outward diffusion of phosphorus at the Al-terminated γ-TiAl(110) surface, indices of the four-atom cell, 1.5 P atoms/nm², from its most stable site 2.15 to 5 Å deep to that up to 2.15 Å deep; RPBE on rescaled rev-vdW-DF2 geometries (remark: not checked against measurements; metastable, as a structure with a displaced host atom lies over 1 eV lower; a whole plane shifted sideways, so it may depend on the slab's size; not the effective barrier, as the route passes a lower minimum that would trap the atom); energy of the saddle point relative to the starting site (without zero-point energy): 1.47 eV
cubic Mo3Si in Pm-3n, Ag solute, Δμ_i ≤ 0 and vacancy E_f ≥ 0 as the only bounds on the rich limits, no limits from other compounds; RPBE on r2SCAN geometries (remark: the same calculation in r2SCAN missed its lab check; this route is in doubt); equilibrium activation energy of diffusion by Mo vacancies, from its most stable site (Mo-rich): 5.27 eV; equilibrium activation energy of diffusion by Mo vacancies, from its most stable site (Si-rich): 3.32 eV
cubic In2O3, Ga-Mo pair (Ga_In–Mo_In), charge +1, spin 1, on the In site with 6 O at a mean 2.18 Å and the In site with 6 O at a mean 2.19 Å, about C1 symmetry, nucleus: In with 6 O at 2.13 to 2.26 Å, 3.38 Å from the atom with the most spin; PBEsol on HSE06 geometries (remark: not a gapped ground state in this method); quadrupole coupling eQVzz/h of ¹¹⁵In: 127 MHz; net spin on the atom (in its Voronoi cell): 0.012 electrons
Ga-Zn-O in the amorphous phase (Ga:Zn at. ratio 5:1), O atom (bonded to 4 Ga; 3.78 Å from the defect) at an O vacancy with one H 2.4 Å away (charge -1; as H on metal; the missing O was bonded to 3 Ga; the metals nearest to the vacant site are Ga at 1.5 Å, Ga at 1.7 Å, Ga at 2.1 Å, Ga at 3.1 Å and Zn at 3.4 Å); LAK on r2SCAN geometries (remark: such values missed their lab check; a learned potential made the glass; metals trap two of the electrons); quadrupole coupling C_Q of ¹⁷O: -1.45 MHz
zinc-blende GaP in F-43m, Te on P's site next to a vacancy of Ga, charge +1, spin 3/2, about C3v symmetry; PBEsol on HSE06 geometries (remark: such values missed their lab check; the ground state is unsure; not a gapped ground state in this method; not corrected for spin contamination); zero-field splitting D (spin-spin part only): 230 MHz; size of the zero-field splitting E (spin-spin part only): 0.00 MHz
Ni2Si in Pnma, randomly placed Si vacancies, 12.0 per 100 lattice sites, or 36% of the Si sites, begun with parallel moments; DFT (PBEsol) (remark: the lattice partly rebuilt itself on relaxing; not fully relaxed); density: 7.75 g/cm³; volume change from the perfect crystal with as many sites (uncertain by 0.5 points or more): -8.7 %
non-crystalline Ga2O3, O atom (bonded to 3 Ga; 3.12 Å from the defect) at interstitial H (charge -1; as H on metal; nearest metals Ga at 1.5 Å, Ga at 2.4 Å, Ga at 3.1 Å, Ga at 3.2 Å and Ga at 3.3 Å); HSE06 on r2SCAN geometries (remark: such values missed their lab check; a learned potential made the glass; usually not the lowest form at this charge); quadrupole coupling C_Q of ¹⁷O: 5.49 MHz
Si(100)-(2×1):H with one H per dimer atom, etch step H2O2(g) → H2O (near the surface, with no covalent bond to it) + O (on the site's neighbour Si and a further Si), with the surface's Si-Si and As-Si parted (the first reaction of H2O2 near the Si-Si back bond of (*Si)2(*SiH)SiH; doped with As; As in place of a subsurface Si, two bonds from the site), cell area 1.18 nm²; r2SCAN+rVV10 (remark: for very heavy doping, and the dopant's effect is uncertain by about 0.1 eV; its k-points omit Γ, so the gap may be too wide); computed gap of the thin slab with its surface states (with the products adsorbed): 0.68 eV
bond-breaking step Mo(CH2CHCHCH2)3* → Mo(CH2CHCHCH2)2(CH2CHCHCH)* + hydrogen adatom on molybdenum (110) with a preadsorbed CH2CHCHCH2 density of 1.7 nm⁻², supercell area of 1.75 nm²; rev-vdW-DF2 (remark: this method missed its lab check on clean surfaces' barriers); activation barrier from the adsorbed reactant: 0.17 eV
bare W(110), one impact of a neutral 50 eV Ar atom, incident at 55° from the normal, on a line that passes 1.28 Å from W at the top and 1.59 Å from W at the top, slab at 0 K, depths below the host's highest atom, negative above it; r2SCAN molecular dynamics (remark: one trajectory, not a mean); distance from the projectile to its nearest atom (at 102.4 fs): 4.55 Å
HCO on acac-precovered Rh(111) (1.3 acac/nm²), 1.57 nm² cell, acac: acetylacetonate; rev-vdW-DF2; shortest bond from adsorbate C to surface Rh: 2.06 Å; shortest bond from adsorbate O to surface Rh: 2.08 Å; C-H bond length within the adsorbate: 1.11 Å; C-O bond length within the adsorbate: 1.29 Å
α-Al2O3 in R-3c, C on O's site next to Ca on Al's site, charge -1, spin 1, about C1 symmetry, nucleus: O with 4 Al at 1.85 to 2.01 Å, 2.63 Å from the atom with the most spin; DD-PBE0 on HSE06 geometries; isotropic ¹⁷O hyperfine coupling a: -12.7 MHz; axial ¹⁷O hyperfine coupling b (A∥ = a + 2b): -3.95 MHz; quadrupole coupling eQVzz/h of ¹⁷O: 2.71 MHz; net spin on the atom (in its Voronoi cell): 0.047 electrons
clean GaAs(001) with the c(4×4)β reconstruction, reaction In(CH3)3(g) → In(CH3)2* + CH3* (dissociative adsorption) at the two atoms of one dimer (bare As and bare As), middle dimer of the dimer group, 1.28 nm² slab cell; transition-state theory on HSE06-D3(BJ)//r2SCAN+rVV10 (remark: r2SCAN+rVV10 missed its lab check on barriers); log10 of the rate of crossing the barrier in s⁻¹ (from the gas at 1 Torr, per free site, 400 °C): -3.6; log10 of the rate of crossing the barrier in s⁻¹ (from the gas at 1 Torr, per free site, 550 °C): -3.0; log10 of the rate of crossing the barrier in s⁻¹ (from the gas at 1 Torr, per free site, 700 °C): -2.5; log10 of the rate constant of crossing the barrier in s⁻¹ (from the adsorbed state, 400 °C): 3.0; log10 of the rate constant of crossing the barrier in s⁻¹ (from the adsorbed state, 550 °C): 4.6; log10 of the rate constant of crossing the barrier in s⁻¹ (from the adsorbed state, 700 °C): 5.7
non-crystalline In–Ga–Zn oxide with [In]:[Ga]:[Zn] = 1:3:6, O atom (bonded to 2 Ga and 1 Zn at 1.83 to 1.93 Å), sample 5, generated by quenching, no defect introduced; HSE06 on r2SCAN geometries (remark: such values missed their lab check; a learned potential made the glass); quadrupole coupling C_Q of ¹⁷O: 4.92 MHz
gaseous ScCl2(NHMe), name: dichloro(methylamido)scandium; binary-encounter-Bethe (BEB) theory on G0W0 levels//ωB97X-D3(BJ) (remark: not checked against measurements); total electron-impact ionization cross section at 70 eV: 16.2 Å²; total electron-impact ionization cross section at 100 eV: 15.6 Å²; total electron-impact ionization cross section at 200 eV: 12.2 Å²; total electron-impact ionization cross section at 500 eV: 7.11 Å²; total electron-impact ionization cross section at 1000 eV: 4.29 Å²
homogeneous gas reaction ReCl5 + SiCl2 → Re(SiCl3)Cl4 (bond insertion); collision theory for hard spheres 5 Å across (remark: not checked against measurements; no saddle was found, and the real rate may be far lower; may be far slower at low pressure; a second search found a slower path, over a saddle); log10 of an upper bound on the rate constant in cm³ molecule⁻¹ s⁻¹ (100 °C, high-pressure limit): -9.6; log10 of an upper bound on the rate constant in cm³ molecule⁻¹ s⁻¹ (200 °C, high-pressure limit): -9.6; log10 of an upper bound on the rate constant in cm³ molecule⁻¹ s⁻¹ (300 °C, high-pressure limit): -9.5; log10 of an upper bound on the rate constant in cm³ molecule⁻¹ s⁻¹ (400 °C, high-pressure limit): -9.5